Calculated properties

Formula; Case; Functional; Remark; Result
half-monolayer (2×1) phase of O in triply coordinated sites on Mo(110); "C atom (in C8H10O2Ru; bonded to O and Ru) of reacted tricarbonyl(2,3-dimethylbutadiene)ruthenium (split into C8H10O2Ru (on Mo and O) and CO (on Mo)), coverage 0.89 per nm²"; r²SCAN ΔSCF on r²SCAN+rVV10 geometries; "not checked against measurements; other products may be lower"; "core-level C 1s binding-energy shift (relative to C bonded to O and Ru in gaseous Ru(dmbd)(CO)3, after adding the adsorbate-free surface's work function) -1.47 eV; initial-state part of the C 1s shift (relative to C bonded to O and Ru in gaseous Ru(dmbd)(CO)3, after adding the adsorbate-free surface's work function) 0.88 eV; final-state (screening) part of the C 1s shift (relative to C bonded to O and Ru in gaseous Ru(dmbd)(CO)3, after adding the adsorbate-free surface's work function) -2.35 eV"
Ru(0001) surface with a 1/4 ML p(2×2) oxygen adlayer in hcp hollow sites; "C atom (bonded to 3 H and C; one of 3 alike) of intact adsorbed tBuNH2, coverage 0.99 per nm²"; PBEsol ΔSCF on r²SCAN+rVV10 geometries; "not checked against measurements; the hole is probably overscreened in this small cell"; core-level C 1s binding-energy shift (relative to C bonded to 3 H and C in gaseous tBuNH2, after adding the adsorbate-free surface's work function) -0.56 eV
α-cristobalite SiO2(101) with 4.9 single silanols per nm²; "C atom (in C8H8O2Ru; bonded to 2 H and 2 C; one of 2 alike) of the adsorbed product of the step Ru(chd)(CO)3 → Ru(chd)(CO)2* + CO (chd = 1,3-cyclohexadiene), coverage 0.61 per nm²"; HSE06 ΔSCF on r²SCAN+rVV10 geometries; "not checked against measurements; the product may have lower forms"; core-level C 1s binding-energy shift (relative to C bonded to 2 H and 2 C in gaseous Ru(chd)(CO)3) -0.56 eV
Cl-terminated Si(100)-(2×1) (one Cl per dimer atom); "C atom (in C2H4O; bonded to H, O and C, and to Si of the surface) of reacted MeCHO (inserted into a surface Si-Si bond), coverage 0.85 per nm²"; r²SCAN ΔSCF on r²SCAN+rVV10 geometries; "not checked against measurements; other products may be lower"; "core-level C 1s binding-energy shift (relative to C bonded to H, O and C in gaseous MeCHO) -3.14 eV; initial-state part of the C 1s shift (relative to C bonded to H, O and C in gaseous MeCHO) -0.01 eV; final-state (screening) part of the C 1s shift (relative to C bonded to H, O and C in gaseous MeCHO) -3.13 eV"
β-Si₃N₄(0001) surface with 6.0 NH₂ and 6.0 NH groups per nm²; "C atom (in C7H9Ru; bonded to 3 C and Ru) of the adsorbed product of the step N-H* + Ru(EtCp)2 → N-Ru(EtCp)* + EtCpH, coverage 0.67 per nm²"; HSE06 ΔSCF on r²SCAN+rVV10 geometries; "not checked against measurements; the product may have lower forms"; core-level C 1s binding-energy shift (relative to C bonded to 3 C and Ru in gaseous Ru(EtCp)2) -0.91 eV
a-Al₂O₃ (7.2 OH/nm²); C atom (bonded to 2 H and 2 F) of intact adsorbed CH2F2, coverage 0.90 per nm²; r²SCAN ΔSCF on r²SCAN+rVV10 geometries; "not checked against measurements; one small patch, and a learned potential made the glass; the surface is metastable, as it has a lower form; less sure, as electrons probably drifted into a level that the hole pulls down"; "core-level C 1s binding-energy shift (relative to C bonded to 2 H and 2 F in gaseous CH2F2) -0.55 eV; final-state (screening) part of the C 1s shift (relative to C bonded to 2 H and 2 F in gaseous CH2F2) -1.19 eV"
monoclinic HfO₂ (1̄11) surface after fluorination (18.3 × 10¹⁴ F atoms/cm²); "C atom (bonded to 3 H and C; one of 2 alike) of intact adsorbed acetylacetone (enol), coverage 0.76 per nm²"; r²SCAN ΔSCF on r²SCAN+rVV10 geometries; "not checked against measurements; the surface is metastable, as it has a lower form; a bond of the surface opens"; "core-level C 1s binding-energy shift (relative to C bonded to 3 H and C in gaseous Hacac, 1.50 Å from its heavy neighbour) 1.45 eV; initial-state part of the C 1s shift (relative to C bonded to 3 H and C in gaseous Hacac, 1.50 Å from its heavy neighbour) 2.36 eV; final-state (screening) part of the C 1s shift (relative to C bonded to 3 H and C in gaseous Hacac, 1.50 Å from its heavy neighbour) -0.91 eV"
Ir(111)-(2×2)-O (θ = 1/4, fcc sites); "C atom (in C14H17Ru; bonded to 2 H and 2 C; one of 2 alike) of the adsorbed product of the step Ru(EtCp)2 → C14H17Ru* + H* (Ru(EtCp)2 dissociates at a C-H bond of an ethyl's CH3), coverage 0.98 per nm²"; PBEsol ΔSCF on r²SCAN+rVV10 geometries; "not checked against measurements; the product may have lower forms"; core-level C 1s binding-energy shift (relative to C bonded to 2 H and 2 C in gaseous Ru(EtCp)2, after adding the adsorbate-free surface's work function) -1.04 eV
NiSi(010) (clean surface, Pnma indexing, b = shortest axis); C atom (bonded to 2 H, C and Al, and to Ni of the surface) of intact adsorbed AlEt3, coverage 0.89 per nm²; PBEsol ΔSCF on r²SCAN+rVV10 geometries; "not checked against measurements; the thin slab distorts; the surface is metastable, as it has a lower form; at best metastable, as a reacted form is lower"; core-level C 1s binding-energy shift (relative to C bonded to 2 H, C and Al in gaseous AlEt3, after adding the adsorbate-free surface's work function) -0.93 eV
clean Rh(111); C atom (bonded to O and 2 C, and to Rh of the surface) of intact adsorbed acetone, coverage 1.01 per nm²; r²SCAN ΔSCF on r²SCAN+rVV10 geometries; not checked against measurements; "core-level C 1s binding-energy shift (relative to C bonded to O and 2 C in gaseous acetone, after adding the adsorbate-free surface's work function) -3.77 eV; initial-state part of the C 1s shift (relative to C bonded to O and 2 C in gaseous acetone, after adding the adsorbate-free surface's work function) 0.33 eV; final-state (screening) part of the C 1s shift (relative to C bonded to O and 2 C in gaseous acetone, after adding the adsorbate-free surface's work function) -4.10 eV"
bare Co(0001); "C atom (in C2H6Si; bonded to 3 H and Si; one of 2 alike) of reacted SiMe3Cl (split into C2H6Si (on Co), CH3 (on Co) and Cl (on Co)), coverage 1.19 per nm²"; r²SCAN ΔSCF on r²SCAN+rVV10 geometries; "not checked against measurements; other products may be lower"; "core-level C 1s binding-energy shift (relative to C bonded to 3 H and Si in gaseous SiMe3Cl, after adding the adsorbate-free surface's work function) -1.40 eV; initial-state part of the C 1s shift (relative to C bonded to 3 H and Si in gaseous SiMe3Cl, after adding the adsorbate-free surface's work function) 0.89 eV; final-state (screening) part of the C 1s shift (relative to C bonded to 3 H and Si in gaseous SiMe3Cl, after adding the adsorbate-free surface's work function) -2.29 eV"